Q: What does PBEsol + Landauer transport give for the hcp Ru(0001) / AlAu2-terminated P21/m AuAl(101) junction (listed from the bottom up, matched at 10:2 surface cells, strained by up to 2.7%, each crystal's close-packed rows turned from the last one's by 8°) (remark: the same calculation in r2SCAN missed its lab check on sharp joins of pure metals; an idealized interface; may not be converged)?
A: The specific resistance is 2.24 fΩ m², the average reflection probability R for electrons incident from the lower Ru side is 82.3 %, the average reflection probability of electrons arriving from the overlying AuAl is 50.4 % and the Landauer G/A is 0.2968 ×10¹⁵ S/m².

Q: What does PBEsol give for the Au solute atom at the (111) surface of nickel [Fm-3m] (stepped (557) surface, unreconstructed, close-packed {100}-faceted steps, 12.0 Å terraces, atomic Au adsorbed at hcp terrace sites 7.3 Å apart parallel to the step) (remark: not checked against measurements; on a coarse k-mesh)?
A: The E − E(adatom at its most stable terrace site) is 0.04 eV.